alpha-quartz silica, carbon-carbon pair (CSi–CSi) by HSE06 -> pairing energy (isolated defects minus complex) for (C_Si-C_Si)⁺ formed from C_Si⁰ + C_Si⁺ 1.13 eV